DFT results

compound & system & functional & remark & ¹⁷O NMR quadrupolar coupling parameter C_Q [MHz] \\
\hline
InGaZnO4 with an amorphous structure & O atom (bonded to 1 In and 3 Zn; 2.79 Å from the defect) at an O vacancy holding one H (charge -1; as H on metal; the missing O was bonded to 1 Ga and 3 Zn; nearest metals Zn at 1.8 Å, Zn at 1.9 Å, Zn at 2.0 Å, Ga at 3.0 Å and In at 3.3 Å) & LAK on r2SCAN geometries & such values missed their lab check; a learned potential made the glass; it may ionize in a larger cell; metals trap two of the electrons, and in HSE06 such forms are almost never as stable as charge +1; the sign means little, as η is near 1 & 1.56 \\